{"compound": "amorphous phase of Al2SiO5", "system": "reaction Al-O + HCl → Al-Cl + H-O of one molecule with one Al-O bond, at one 1.75 Å bond picked as typical, with the attacked Al bonded to 4 O, and the leaving O to 1 Si and 2 Al at angles of 116° and 150° to the bond, before the molecule comes", "method": "r2SCAN+rVV10", "remark": "a learned potential made the glass", "Bader charge of the attacked Al [e]": 2.48, "Bader charge of the leaving O [e]": -1.68}